Calculated properties

Mo(CO)6(a) → Mo(CO)5(a) + CO(a) on the molybdenum (321) surface / RPBE//rev-vdW-DF2 / reaction barrier measured from the adsorbed reactant 0.01 eV / apparent activation energy relative to the gas-phase reactant -2.39 eV
the reaction CHCHCCHO* → CHCHCCO* + H* on Ir(100) / r²SCAN+rVV10//rev-vdW-DF2 (remark: the same calculation in rev-vdW-DF2 missed its lab check) / reaction barrier measured from the adsorbed reactant 0.89 eV
CCCHCHCHCC* dissociation into CCHCHCHCC* and C* on Rh(100) / RPBE//rev-vdW-DF2 (remark: the barrier may be far too high, as the path may not begin at the reactant's lowest pose) / reaction barrier measured from the adsorbed reactant 1.08 eV
the reaction Ni(CH3C(CH2)CH3)Cl* → NiCl* + CH3C(CH2)CH3* on Al-terminated NiAl(100) / optB88-vdW//rev-vdW-DF2 (remark: the same calculation in rev-vdW-DF2 missed its lab check; a bond is so stretched that an adsorbate may be little more than its pieces; the barrier may be too low, as DFT didn't follow the whole path) / reaction barrier measured from the adsorbed reactant 0.61 eV
the reaction CH3CH2CCHCCHCH* → CH3CHCCHCCHCH* + H* on Co/Si-terminated CoSi2(110) / r²SCAN+rVV10//rev-vdW-DF2 (remark: the same calculation in rev-vdW-DF2 missed its lab check) / reaction barrier measured from the adsorbed reactant 0.40 eV
elementary reaction cyclo[CH2CH2CH2CH2CH2CH2CHCH]_ads → cyclo[CH2CH2CH2CHCH2CH2CHCH]_ads + H_ads over Al/Cu-terminated eta2-CuAl(001) (axis setting b < c < a) / rev-vdW-DF2 (remark: this method missed its lab check) / reaction barrier measured from the adsorbed reactant 2.15 eV / apparent activation energy relative to the gas-phase reactant 0.77 eV
surface reaction Al(N(CH3)2)F(ads) → AlF(ads) + N(CH3)2(ads) on aluminum-terminated Ni2Al3(10-11) / RPBE//rev-vdW-DF2 / reaction barrier measured from the adsorbed reactant 0.75 eV
reaction Ru(C6H6)(tmm)* → Ru(CH2C(CH)CH2)(C6H6)* + H* on Ru(0001) precovered with 10.1 H per nm², 1.59 nm² cell, tmm: trimethylenemethane / RPBE//rev-vdW-DF2 (remark: the search may have missed a lower arrangement of the layer; the reactant is unbound in this method, so this means little) / reaction barrier measured from the adsorbed reactant 0.34 eV
dissociation of adsorbed Si2Cl6 into 2 SiCl3* on Si-terminated TaSi2(10-12) precovered with 2.6 N(CH3)2 nm⁻², simulation cell of 1.53 nm² in the surface plane / optB88-vdW//rev-vdW-DF2 (remark: the same calculation in rev-vdW-DF2 missed its lab check on clean surfaces' barriers; a lower path, on which other bonds change too, may exist; only an estimate, as no saddle converged) / reaction barrier measured from the adsorbed reactant 1.37 eV / apparent activation energy relative to the gas-phase reactant 0.45 eV / difference in gas-referenced transition-state energy between the covered and clean surfaces (covered − clean) 0.45 eV
reaction Ru(acac)* → Ru* + acac* on Al/Ru-terminated RuAl(110), acac: acetylacetonate / rev-vdW-DF2 (remark: this method missed its lab check) / reaction barrier measured from the adsorbed reactant 0.48 eV
reaction OH* → H* + O* on Al/Rh-terminated RhAl(110) precovered with 5.9 Al(CH3) per nm², simulation cell of 1.01 nm² in the surface plane / rev-vdW-DF2 (remark: this method missed its lab check on clean surfaces' barriers; the surface itself rearranges; the layer rearranges into a higher form than its reference, and a lower one may exist; only an estimate, as no saddle converged) / reaction barrier measured from the adsorbed reactant 1.63 eV
the reaction MoOBr* → MoBr* + O* on Si-terminated hexagonal MoSi2(10-11) / r²SCAN+rVV10//rev-vdW-DF2 (remark: the same calculation in rev-vdW-DF2 missed its lab check) / reaction barrier measured from the adsorbed reactant 0.31 eV
the reaction HfHCpCl2* → HfHCpCl* + Cl* on Hf/N-terminated HfN(100) / optB88-vdW//rev-vdW-DF2 (remark: the same calculation in rev-vdW-DF2 missed its lab check) / reaction barrier measured from the adsorbed reactant 0.34 eV
SiH3Br* → SiH3* + Br* on Si-terminated ZrSi2(021) (c < a < b) / RPBE//rev-vdW-DF2 / reaction barrier measured from the adsorbed reactant 0.25 eV / apparent activation energy relative to the gas-phase reactant 0.31 eV
the reaction Si2H6* → 2 SiH3* on Co/Si-terminated CoSi(100) precovered with 2.6 acac per nm², 1.56 nm² cell, acac: acetylacetonate / RPBE//rev-vdW-DF2 (remark: the surface itself rearranges; the layer rearranges into a higher form than its reference, and a lower one may exist; it may split as it lands; the barrier may be too high, as the path starts above the reactants' lowest state; the reactant is unbound in this method, so this means little) / reaction barrier measured from the adsorbed reactant 0.71 eV
splitting of surface-bound HCHO into surface-bound CH2 and one oxygen adatom on the silicon/titanium-terminated (131) face of C54 TiSi2 (a-axis shortest, c-axis longest) / r²SCAN+rVV10//rev-vdW-DF2 (remark: the same calculation in rev-vdW-DF2 missed its lab check) / reaction barrier measured from the adsorbed reactant 0.85 eV / apparent activation energy relative to the gas-phase reactant -1.61 eV